* Zn2AlAsO6 (space group P-31m, no. 162): r2SCAN+rVV10 ρ 5.07 g/cm³, energy above the convex hull of competing phases 228 meV atom⁻¹, atomisation energy per atom 4.55 eV per atom
* Pt2InSb (space group P-6m2, no. 187): r2SCAN+rVV10 ρ 12.92 g/cm³, atomisation energy per atom 4.98 eV per atom, density of states at the Fermi level 0.357 per eV per atom
* La4NiMn3O12 (space group R-3, no. 148): r2SCAN+U ρ 6.80 g/cm³, energy above the convex hull of competing phases 2 meV atom⁻¹
* In4WO5 (space group C2/m): DFT-r2SCAN ρ 6.25 g/cm³, energy above the convex hull of competing phases 102 meV atom⁻¹, atomisation energy per atom 4.64 eV per atom, density of states at the Fermi level 0.10 per eV per atom